First-principles data

When keatite (silica) is calculated with DFT-HSE06 (remark: doubtful: it includes the strain energy of another functional's geometry), the formation energy is -2.97 eV/atom. Measurements on SiO2 (α-tridymite) find a formation enthalpy of -909.06 kJ/mol (298 K).

When Y5Pd4Ga (P4/mmm) is calculated with DFT-HSE06, the calculated Eg is 0.00 eV.

We ran DFT-HSE06 on K2MoCl4Br2 (C2/m) and found that its volume is 30.2 Å³ per atom.

When a (010) film of Co5NiGa6 (about 12 Å thick ({110} on the underlying cubic axes), with Fe for the outermost Co) is calculated with DFT-PBEsol, the mean NN distance is 2.446 Å, the height difference Δz between the highest and lowest atoms is 10.53 Å and the distance from a substituent to the closest unsubstituted atom of the slab is 2.419 Å.

We ran HISS on a thin (100)-oriented layer of Fe2Pt2Ni5 (about 12 Å thick, orientation given in the ordered crystal's axes, with palladium in place of the outermost nickel) and found that its density of states within about 0.2 eV of the Fermi energy is 0.280 states/eV per atom, its spin polarization P close to the Fermi level is -5.68 % and its largest atomic spin magnetic moment is 3.332 μB.

When a 2D sheet of PdSnSe4 is calculated with HISS, the ionisation energy is 6.48 eV.

When the (110) face of TiRuFeAl (F-43m) (4.2 Å thick) is calculated with LDA+SOC, the vacuum work function is 4.70 eV.

When Ni2CuIn2 (P-3m1) is calculated with SevenNet-0 (machine-learned potential), the K0 is 121 GPa.

When the (11-20) surface of CsAcS2 (R3m) (8.8 Å film) is calculated with DFT-HSE06, the mean NN distance is 2.974 Å, the film thickness (nucleus to nucleus) is 7.278 Å and the min. internuclear distance is 2.799 Å.

When Cs3Tl2GaO6 (C2/m) is calculated with DFT-r2SCAN, the K0 is 90 GPa.

When the (10-10) face of GdPt2In (P63/mmc) (3.9 Å thick) is calculated with DFT-PBEsol, the calculated Eg is 0.00 eV.

We ran DFT-PBEsol on Mg6ZnO7 (I4/mmm) and found that its formation energy is -2.62 eV/atom.

We ran DFT-PBEsol on Zr substituting for Ti (site 3 of 3) in Ti3CrAl2C2 (P3m1) (1 in 12) and found that its substitution energy E_sub is 0.57 eV.

We ran r2SCAN+SOC on the (100) face of PtPb2 (I4/mcm) (7.0 Å thick) and found that its vacuum work function is 3.63 eV.

When a thin (100)-oriented layer of La3GeN (about 10 Å thick, orientation given in the ordered crystal's axes, with gadolinium in place of the outermost lanthanum) is calculated with HSE12s (remark: doubtful: this k-mesh is coarse for a metal), the vacuum work function is 2.47 eV.

We ran vdW-DF3-opt1 on the (001) face of potassium permanganate (Pnma) (11.1 Å thick) and found that its electron affinity is 5.58 eV.